Calculated properties

We ran HSE on the F-vacancy pair (F$_{\mathrm{O}}$–V$_{\mathrm{O}}$) in monoclinic hafnia (3-fold Hf-coordinated O site (mean distance 2.08 Å) and 3-fold Hf-coordinated O site (mean distance 2.08 Å), total magnetic moment 0 μB for q = +3 and 1 μB for q = +2) (remark: the pair isn't bound at some charges; the host also self-traps holes; such energies were too low in their lab check) and found that its vertical emission energy if radiative (hole capture at charge +2) is 2.19 eV and its vertical photoionization energy (hole release from charge +3) is 4.80 eV.